HISS gives cubic NiCu (Pm-3m, cubic) a volume of 11.5 Å³ per atom.